Task: estimate the HSE06 result for ordered SiTe0.25S0.75 (space group Pmn21).
Answer: calculated energy band gap 0.51 eV